Simulation summary

- 2H-MoS2 (P63/mmc) with V on 12.5% of the Mo sites (2.3×10²¹ cm⁻³), bulk layered crystal, periodic array of neutral dopants, at the undoped r2SCAN+rVV10 lattice, no spin-orbit coupling: LAK on r²SCAN+rVV10 geometries (remark: not checked against measurements) mean energy of the V d level in the valence band (above the valence band edge) -0.920 eV, bottom of the V d level in the valence band (above the valence band edge) -1.28 eV, top of the V d level in the valence band (above the valence band edge) -0.490 eV, filling of the V d level in the valence band 82 %, share on V of the V d level in the valence band 29 %